First-principles data

formula & space group & case & functional & calculated E$_g$^dir [eV] \\
\hline
MgAl2GeO6 & C2/c & (100) surface, 7.9 Å film & HISS & 5.861 \\